Relaxed structures from a DFT study of Cu on Ga's site at the Ga core of the Lomer edge dislocation in GaAs (F-43m)

They can include metastable forms and reference structures, such as a clean host or a free molecule. Learned potentials proposed many of the starting structures, and made any amorphous part.

The defect in the dipole's cell (As280CuGa279, charge +2), relaxed in r2SCAN:
560
Lattice="19.9079 -20.1493 -2.0116 19.9108 20.1493 1.9971 0 0 16.0337" pbc="T T T"
Ga 19.947 -18.002 -0.007
As 22.042 -16.561 -0.008
As 18.072 -16.51 -0.009
Ga 24.433 -12.279 -0.009
Ga 20.444 -12.247 -0.009
Ga 16.553 -12.142 -0.008
Ga 12.639 -11.98 -0.008
As 26.509 -10.878 -0.009
As 22.456 -10.81 -0.01
As 10.621 -10.675 -0.007
As 14.644 -10.677 -0.009
As 18.535 -10.75 -0.009
Ga 8.606 -6.708 -0.004
Ga 12.637 -6.687 -0.01
Ga 16.524 -6.546 -0.01
Ga 20.367 -6.463 -0.009
Ga 24.382 -6.467 -0.009
Ga 28.471 -6.377 -0.01
Ga 32.581 -6.381 -0.01
As 10.617 -5.421 -0.006
As 6.719 -5.234 -0.002
As 14.521 -5.2 -0.014
As 18.365 -5.008 -0.009
As 22.324 -5.026 -0.008
As 26.36 -4.975 -0.009
As 34.692 -4.979 -0.011
As 30.527 -4.856 -0.01
Ga 8.783 -1.465 -0.003
Ga 12.569 -1.435 -0.011
Ga 5.474 -0.837 -0.001
Cu 15.564 -0.795 -0.008
Ga 19.656 -0.75 -0.003
Ga 1.518 -0.749 -0.001
Ga 23.726 -0.706 -0.008
Ga 37.316 -0.701 -0.014
Ga 27.823 -0.624 -0.01
Ga 33.23 -0.623 -0.012
As 16.151 -2.123 1.914
As 19.549 -19.402 1.997
Ga 18.293 -15.095 1.996
Ga 22.257 -15.137 1.997
As 20.328 -13.669 1.995
As 24.343 -13.732 1.995
As 16.478 -13.517 1.996
Ga 18.541 -9.355 1.994
Ga 22.46 -9.364 1.993
Ga 26.502 -9.388 1.996
Ga 30.524 -9.398 1.996
Ga 10.622 -9.334 1.995
Ga 14.645 -9.335 1.996
As 8.604 -8.029 2.006
As 12.638 -8.018 1.997
As 16.587 -7.924 1.991
As 20.477 -7.894 1.992
As 24.467 -7.926 1.995
As 28.513 -7.873 1.995
Ga 10.621 -4.09 1.967
Ga 6.797 -3.895 2.015
Ga 14.469 -3.832 1.992
Ga 18.131 -3.601 2.009
Ga 22.136 -3.597 1.997
Ga 26.227 -3.521 1.995
Ga 34.827 -3.524 1.993
Ga 30.529 -3.363 1.994
As 5.106 -2.218 2.014
As 20.053 -2.155 1.997
As 24.065 -2.12 1.996
As 36.988 -2.119 1.991
As 28.229 -2.025 1.994
As 32.828 -2.024 1.992
Ga 12.986 1.927 2.031
Ga 17.143 2.041 1.987
Ga 4.054 2.108 2.012
Ga 21.187 2.129 1.997
Ga 25.132 2.199 1.996
Ga 35.924 2.205 1.989
Ga 28.795 2.68 1.993
Ga 32.261 2.681 1.991
As 10.594 3.144 2.018
As 6.242 3.479 2.004
As 14.97 3.454 2.01
As 19.078 3.543 1.993
As 23.066 3.625 1.998
As 26.771 3.931 1.993
As 34.283 3.933 1.99
As 30.527 4.279 1.991
Ga 8.597 7.733 2.005
Ga 12.626 7.72 2.004
Ga 16.7 7.851 2.001
Ga 20.69 7.881 2
Ga 24.59 7.997 1.996
Ga 28.512 8.168 1.992
As 10.615 9.247 2.003
As 14.627 9.258 2.002
As 18.681 9.322 2.001
As 22.602 9.38 1.998
As 26.501 9.464 1.994
Ga 24.623 13.571 1.997
Ga 16.757 13.673 2
Ga 20.759 13.66 1.999
As 18.817 15.116 1.999
As 22.775 15.103 1.998
As 8.803 -2.565 2.092
As 12.434 -2.56 2.08
Ga 8.203 1.954 2.054
Ga 19.948 -18.002 4.001
As 22.041 -16.562 4
As 18.072 -16.51 4
Ga 24.433 -12.278 3.999
Ga 20.444 -12.247 3.999
Ga 16.553 -12.142 4
Ga 12.638 -11.979 4
As 26.509 -10.877 4
As 22.455 -10.809 3.997
As 10.621 -10.672 4.001
As 14.644 -10.677 4
As 18.535 -10.75 3.998
Ga 8.629 -6.684 4.005
Ga 12.611 -6.665 3.988
Ga 16.522 -6.56 3.997
Ga 20.382 -6.477 3.999
Ga 24.385 -6.467 3.999
Ga 28.472 -6.377 3.999
Ga 32.582 -6.38 3.998
As 10.618 -5.364 4.007
As 6.718 -5.24 4.022
As 14.527 -5.211 3.998
As 18.374 -5.034 3.999
As 22.328 -5.026 4
As 26.362 -4.974 3.999
As 34.693 -4.979 3.997
As 30.528 -4.855 3.998
Ga 15.715 -0.877 3.978
Ga 5.532 -0.818 4.019
Ga 1.529 -0.744 4.01
Ga 19.7 -0.749 3.998
Ga 23.738 -0.703 4
Ga 37.318 -0.7 3.995
Ga 27.827 -0.624 3.998
Ga 33.232 -0.622 3.996
As 7.73 0.543 4.02
As 13.516 0.534 4.005
As 3.667 0.701 4.01
As 17.56 0.687 4.016
As 21.594 0.74 4.004
As 25.63 0.816 4.001
As 35.428 0.819 3.994
As 29.285 1.344 3.997
As 31.771 1.344 3.996
Ga 10.602 4.663 4.025
Ga 6.401 4.924 4.012
Ga 14.82 4.905 4.007
Ga 18.867 4.98 4
Ga 22.847 5.04 4.002
Ga 26.681 5.302 3.998
Ga 34.376 5.305 3.994
Ga 30.53 5.576 3.995
As 8.573 6.23 4.012
As 12.646 6.216 4.01
As 16.789 6.398 4.007
As 20.803 6.452 4
As 24.663 6.622 3.999
As 28.519 6.836 3.996
As 32.539 6.838 3.994
Ga 14.637 10.75 4.005
Ga 18.677 10.769 4.005
Ga 22.598 10.774 4.002
Ga 26.504 10.803 4.001
As 16.674 12.212 4.005
As 20.663 12.238 4.004
As 24.556 12.205 4.002
As 12.63 12.272 4.006
Ga 19.002 16.546 4.003
Ga 22.96 16.509 4.005
As 21.085 17.999 4.003
Ga 9.406 -1.179 4.06
Ga 11.838 -1.185 4.052
As 19.55 -19.403 6.005
Ga 18.293 -15.095 6.004
Ga 22.257 -15.137 6.003
As 20.328 -13.67 6.003
As 24.345 -13.733 6.002
As 16.478 -13.517 6.005
Ga 18.541 -9.358 6.002
Ga 22.463 -9.367 6.003
Ga 26.501 -9.387 6.003
Ga 30.525 -9.398 6.003
Ga 10.621 -9.327 6.001
Ga 14.636 -9.33 6
As 8.607 -8.02 6.011
As 12.634 -8.006 5.997
As 16.585 -7.929 6.003
As 20.48 -7.9 6.003
As 24.467 -7.926 6.003
As 28.513 -7.873 6.003
Ga 10.612 -4.026 6.012
Ga 6.83 -3.859 6.015
Ga 14.402 -3.855 6.003
Ga 18.175 -3.633 6.006
Ga 22.14 -3.598 6.005
Ga 26.229 -3.521 6.003
Ga 34.828 -3.523 6.001
Ga 30.529 -3.363 6.002
As 8.787 -2.515 6.015
As 12.442 -2.517 6.015
As 5.108 -2.214 6.016
As 16.129 -2.215 6.017
As 20.057 -2.149 6.007
As 24.066 -2.118 6.005
As 36.988 -2.119 5.999
As 28.23 -2.024 6.003
As 32.829 -2.024 6.001
Ga 8.187 1.933 6.024
Ga 13.047 1.91 6.01
Ga 4.051 2.106 6.015
Ga 17.175 2.09 6.014
Ga 21.194 2.137 6.007
Ga 25.135 2.201 6.005
Ga 35.924 2.206 5.998
Ga 28.796 2.681 6.001
Ga 32.262 2.681 6
As 10.612 3.114 6.012
As 6.238 3.475 6.012
As 14.989 3.463 6.013
As 19.097 3.573 6.013
As 23.071 3.63 6.008
As 26.773 3.932 6.003
As 34.284 3.933 5.999
As 30.529 4.279 6
Ga 8.596 7.733 6.015
Ga 12.628 7.722 6.012
Ga 16.702 7.855 6.011
Ga 20.69 7.88 6.007
Ga 24.591 7.997 6.004
Ga 28.514 8.169 6
As 10.615 9.247 6.012
As 14.628 9.26 6.011
As 18.683 9.323 6.01
As 22.602 9.38 6.006
As 26.502 9.463 6.005
Ga 24.624 13.569 6.008
Ga 16.759 13.673 6.009
Ga 20.76 13.661 6.009
As 18.818 15.116 6.008
As 22.776 15.102 6.01
Ga 19.948 -18.002 8.008
As 22.041 -16.561 8.008
As 18.072 -16.51 8.008
Ga 24.434 -12.279 8.006
Ga 20.444 -12.248 8.007
Ga 16.55 -12.14 8.008
Ga 12.636 -11.978 8.008
As 26.509 -10.877 8.006
As 18.535 -10.751 8.007
As 22.456 -10.811 8.007
As 10.623 -10.666 8.008
As 14.641 -10.673 8.007
Ga 8.626 -6.676 8.013
Ga 12.601 -6.673 8.006
Ga 16.51 -6.56 8.006
Ga 20.384 -6.482 8.008
Ga 24.385 -6.468 8.008
Ga 28.472 -6.377 8.007
Ga 32.582 -6.38 8.007
As 10.615 -5.365 8.012
As 6.721 -5.227 8.015
As 14.508 -5.223 8.005
As 18.372 -5.042 8.008
As 22.326 -5.027 8.009
As 26.362 -4.974 8.007
As 34.693 -4.979 8.006
As 30.528 -4.856 8.007
Ga 9.397 -1.225 8.013
Ga 11.832 -1.231 8.014
Ga 5.544 -0.813 8.016
Ga 15.686 -0.822 8.011
Ga 1.532 -0.743 8.016
Ga 19.7 -0.749 8.013
Ga 23.737 -0.702 8.009
Ga 37.319 -0.7 8.003
Ga 27.828 -0.624 8.007
Ga 33.233 -0.622 8.005
As 7.745 0.534 8.015
As 13.486 0.528 8.015
As 3.67 0.699 8.016
As 17.561 0.692 8.017
As 21.592 0.74 8.012
As 25.63 0.816 8.009
As 35.429 0.819 8.002
As 29.285 1.345 8.005
As 31.771 1.344 8.004
Ga 10.611 4.644 8.014
Ga 6.402 4.922 8.014
Ga 14.821 4.906 8.016
Ga 18.876 4.996 8.017
Ga 22.851 5.043 8.012
Ga 26.684 5.304 8.006
Ga 34.376 5.305 8.003
Ga 30.531 5.577 8.004
As 8.579 6.221 8.014
As 12.647 6.214 8.015
As 16.79 6.4 8.017
As 20.811 6.461 8.016
As 24.666 6.625 8.01
As 28.521 6.839 8.005
As 32.539 6.839 8.002
Ga 14.639 10.751 8.015
Ga 18.679 10.769 8.015
Ga 22.598 10.772 8.013
Ga 26.509 10.81 8.007
As 16.676 12.212 8.014
As 20.664 12.238 8.013
As 24.555 12.204 8.014
As 12.631 12.272 8.014
Ga 19.003 16.548 8.012
Ga 22.967 16.519 8.012
As 21.086 18 8.01
As 19.549 -19.402 10.013
Ga 18.293 -15.094 10.012
Ga 22.256 -15.136 10.011
As 20.327 -13.669 10.012
As 24.343 -13.732 10.011
As 16.477 -13.516 10.012
Ga 18.543 -9.36 10.011
Ga 22.463 -9.368 10.011
Ga 26.502 -9.389 10.011
Ga 30.524 -9.399 10.01
Ga 10.62 -9.329 10.015
Ga 14.635 -9.331 10.012
As 8.607 -8.019 10.016
As 12.632 -8.01 10.014
As 16.586 -7.933 10.008
As 20.481 -7.901 10.013
As 24.468 -7.927 10.012
As 28.514 -7.873 10.011
Ga 10.613 -4.026 10.011
Ga 6.831 -3.859 10.015
Ga 14.402 -3.858 10.005
Ga 18.174 -3.634 10.011
Ga 22.139 -3.598 10.014
Ga 26.228 -3.521 10.012
Ga 34.827 -3.523 10.01
Ga 30.529 -3.363 10.011
As 8.787 -2.515 10.011
As 12.443 -2.518 10.012
As 5.108 -2.214 10.015
As 16.128 -2.216 10.004
As 20.056 -2.149 10.018
As 24.066 -2.119 10.013
As 36.988 -2.119 10.007
As 28.23 -2.024 10.011
As 32.829 -2.024 10.009
Ga 8.186 1.933 10.006
Ga 13.045 1.909 10.02
Ga 4.051 2.106 10.017
Ga 17.172 2.085 10.021
Ga 21.194 2.135 10.017
Ga 25.135 2.201 10.014
Ga 35.924 2.206 10.006
Ga 28.796 2.681 10.009
Ga 32.262 2.681 10.008
As 10.612 3.114 10.017
As 6.237 3.476 10.017
As 14.989 3.462 10.022
As 19.095 3.568 10.024
As 23.071 3.629 10.017
As 26.773 3.932 10.01
As 34.283 3.934 10.007
As 30.529 4.279 10.008
Ga 8.597 7.732 10.014
Ga 12.628 7.722 10.018
Ga 16.702 7.854 10.021
Ga 20.689 7.878 10.024
Ga 24.593 7.999 10.014
Ga 28.515 8.173 10.008
As 10.616 9.247 10.018
As 14.628 9.26 10.019
As 18.683 9.322 10.021
As 22.602 9.379 10.02
As 26.504 9.468 10.013
Ga 24.633 13.58 10.014
Ga 16.759 13.674 10.018
Ga 20.763 13.664 10.017
As 18.818 15.117 10.016
As 22.777 15.105 10.014
Ga 19.947 -18.002 12.016
As 22.042 -16.561 12.016
As 18.072 -16.509 12.016
Ga 24.433 -12.279 12.016
Ga 20.444 -12.247 12.016
Ga 16.553 -12.142 12.016
Ga 12.637 -11.979 12.018
As 26.509 -10.878 12.015
As 22.456 -10.81 12.017
As 10.621 -10.671 12.018
As 14.644 -10.677 12.015
As 18.535 -10.75 12.017
Ga 8.63 -6.683 12.021
Ga 12.61 -6.67 12.021
Ga 16.524 -6.565 12.012
Ga 20.381 -6.477 12.016
Ga 24.385 -6.467 12.016
Ga 28.471 -6.377 12.015
Ga 32.581 -6.381 12.015
As 10.618 -5.364 12.017
As 6.719 -5.239 12.009
As 14.526 -5.224 12.004
As 18.373 -5.036 12.018
As 22.327 -5.027 12.018
As 26.362 -4.975 12.016
As 34.692 -4.979 12.014
As 30.528 -4.856 12.015
Ga 9.406 -1.178 11.966
Ga 11.837 -1.185 11.972
Ga 15.709 -0.889 12.045
Ga 5.532 -0.818 12.012
Ga 19.697 -0.752 12.028
Ga 1.529 -0.744 12.023
Ga 23.737 -0.703 12.018
Ga 37.318 -0.701 12.011
Ga 27.827 -0.624 12.016
Ga 33.232 -0.622 12.013
As 7.729 0.543 12.01
As 13.516 0.533 12.026
As 3.667 0.701 12.022
As 17.554 0.679 12.023
As 21.592 0.737 12.02
As 25.63 0.815 12.018
As 35.428 0.819 12.01
As 29.285 1.344 12.013
As 31.771 1.344 12.013
Ga 10.601 4.663 12.005
Ga 6.4 4.924 12.017
Ga 14.819 4.903 12.026
Ga 18.864 4.974 12.035
Ga 22.847 5.039 12.022
Ga 26.682 5.303 12.014
Ga 34.375 5.306 12.011
Ga 30.529 5.577 12.012
As 8.573 6.23 12.017
As 12.646 6.216 12.021
As 16.788 6.396 12.028
As 20.801 6.448 12.033
As 24.662 6.622 12.018
As 28.52 6.839 12.012
As 32.538 6.839 12.01
Ga 14.638 10.75 12.023
Ga 18.678 10.77 12.024
Ga 22.6 10.777 12.021
Ga 26.51 10.811 12.016
As 16.674 12.212 12.022
As 20.663 12.239 12.02
As 24.557 12.207 12.016
As 12.631 12.272 12.022
Ga 19.003 16.548 12.019
Ga 22.967 16.519 12.017
As 21.086 18 12.017
As 8.805 -2.563 13.935
As 12.441 -2.566 13.938
As 19.545 -19.401 14.022
Ga 18.293 -15.095 14.021
Ga 22.258 -15.137 14.021
As 20.328 -13.67 14.02
As 24.345 -13.734 14.02
As 16.478 -13.517 14.021
Ga 18.541 -9.356 14.021
Ga 22.459 -9.363 14.021
Ga 26.501 -9.388 14.02
Ga 30.523 -9.399 14.02
Ga 10.622 -9.334 14.024
Ga 14.645 -9.334 14.019
As 8.603 -8.029 14.02
As 12.638 -8.018 14.018
As 16.587 -7.925 14.023
As 20.477 -7.894 14.024
As 24.467 -7.926 14.02
As 28.513 -7.873 14.02
Ga 6.799 -3.894 14.015
Ga 14.47 -3.847 14
Ga 18.122 -3.602 14.004
Ga 22.131 -3.596 14.022
Ga 26.226 -3.521 14.02
Ga 34.827 -3.524 14.018
Ga 30.528 -3.363 14.019
As 5.106 -2.218 14.017
As 20.046 -2.156 14.029
As 24.062 -2.12 14.022
As 36.988 -2.119 14.016
As 28.228 -2.025 14.02
As 32.828 -2.025 14.017
Ga 12.981 1.924 13.998
Ga 8.202 1.954 13.976
Ga 4.053 2.108 14.019
Ga 21.186 2.127 14.028
Ga 25.132 2.199 14.022
Ga 35.923 2.206 14.014
Ga 28.794 2.681 14.017
Ga 32.26 2.681 14.017
As 10.593 3.144 14.012
As 6.241 3.479 14.025
As 14.967 3.451 14.028
As 19.072 3.532 14.046
As 23.065 3.624 14.027
As 26.77 3.931 14.018
As 34.283 3.934 14.015
As 30.527 4.279 14.016
Ga 8.597 7.733 14.024
Ga 12.626 7.72 14.027
Ga 16.701 7.851 14.03
Ga 20.69 7.881 14.029
Ga 24.59 7.998 14.021
Ga 28.513 8.169 14.017
As 10.615 9.247 14.027
As 14.627 9.258 14.028
As 18.681 9.322 14.028
As 22.602 9.381 14.025
As 26.501 9.463 14.018
Ga 24.626 13.572 14.02
Ga 16.758 13.673 14.026
Ga 20.76 13.662 14.024
As 18.817 15.116 14.023
As 22.776 15.103 14.019
Ga 10.623 -4.088 14.055
As 16.139 -2.133 14.115
Ga 17.131 2.029 14.052
As 7.706 0.624 16.032
As 17.476 0.591 16.047
As 3.649 0.715 16.033
As 13.578 0.676 16.034
As 21.573 0.729 16.029
As 25.622 0.813 16.026
As 35.426 0.819 16.019
As 29.283 1.344 16.021
As 31.769 1.344 16.021
Ga 10.6 4.661 16.032
Ga 6.404 4.924 16.032
Ga 14.814 4.894 16.034
Ga 18.867 4.979 16.033
Ga 22.847 5.04 16.029
Ga 26.681 5.302 16.023
Ga 34.376 5.305 16.019
Ga 30.529 5.576 16.021
As 8.574 6.23 16.031
As 12.645 6.213 16.032
As 16.784 6.392 16.033
As 20.803 6.452 16.031
As 24.662 6.623 16.025
As 28.518 6.837 16.021
As 32.539 6.838 16.019
Ga 14.637 10.75 16.031
Ga 18.678 10.77 16.031
Ga 22.598 10.775 16.028
Ga 26.504 10.803 16.022
As 16.674 12.212 16.03
As 20.662 12.239 16.028
As 24.556 12.206 16.026
As 12.63 12.272 16.031
Ga 19.002 16.546 16.027
Ga 22.96 16.509 16.024
As 21.085 17.999 16.024
